DFT results

Task: estimate the r²SCAN+rVV10 result for CO adsorbed on GaN(0001) with 3/4 of the surface Ga atoms capped by H (not dissociated, surface concentration 0.95E14 cm-2) (remark: the slab has an unscreened polarization field).
Answer: deformation energy of the surface 0.12 eV, adsorbate deformation energy 0.00 eV, ΔE<sub>int</sub> of the deformed adsorbate and slab -0.95 eV, nonlocal dispersion component of E<sub>ads</sub> -0.15 eV, ΔE<sub>ZPE</sub> on adsorption 0.05 eV and highest harmonic wavenumber of the adsorbate 2257 1/cm